DFT results

[r2SCAN with a full core hole] InGaZnO₄ with an amorphous structure, O atom (neighbours Ga at 1.83 Å (which has 4 O), Ga at 1.92 Å (4 O), Zn at 2.12 Å (5 O)), defect-free, quenched sample 2, 1 eV broadening, energy scale calibrated to ZnO's measured peak (remark: such values missed their lab check; a learned potential made the glass): onset of the O K-edge absorption (where the cross-section reaches 0.25 Mb) = 532.20 eV, centroid of the O K-edge absorption (over 528 to 548 eV) = 538.35 eV, peak energy of the O K-edge absorption (1st of 3 peaks) = 535.4 eV, peak energy of the O K-edge absorption (2nd of 3 peaks) = 539.4 eV, peak energy of the O K-edge absorption (3rd of 3 peaks) = 546.3 eV